## cubic Mo (molybdenum) (Im-3m), substrate-free layer, 0.73 nm thick, parallel to the (111) plane, thickness: 8 atomic layers, adsorbate: F (ordered, top side only), coverage: 5.8 atoms/nm²
r2SCAN meta-GGA results
relaxed interlayer distance between layers 1 and 2 from the top: 0.737 Å
relaxed interlayer distance between layers 2 and 3 from the top: 0.907 Å
relaxed interlayer distance between layers 3 and 4 from the top: 0.856 Å

## bare (001) surface of C54-TiSi<sub>2</sub>, O atom (in O4Ru; bonded to Ru, and to Si and Ti of the surface; one of 4 alike) of reacted RuO4 (split into O3Ru (on Si and Ti) and O (on Si and Ti)), surface coverage 0.64 nm⁻²
RPBE ΔSCF on r2SCAN+rVV10 geometries results
remark: not checked against measurements; the thin slab distorts; the surface is metastable, as it has a lower form; other products may be lower
O 1s core-electron binding energy shift (ΔCEBE) relative to O bound to Ru in an isolated RuO<sub>4</sub> molecule once the adsorbate-free substrate's work function is added: -5.00 eV